Calculated properties

* unsupported (101) nanosheet comprising 6 cationic layers of t-HfO2 (P42/nmc), indexed on a 3.6 × 3.6 × 5.2 Å cell, bare, doped with 2 Dy for Hf and 1 O vacancy per 45 Å² cell, dopants in the outermost cation layer: one-shot HSE06 on r²SCAN+rVV10 orbitals and geometries (remark: not checked against measurements; the doped film is only metastable) solution energy (taking up bixbyite Dy2O3 and giving off monoclinic HfO2) -0.877 eV per Dy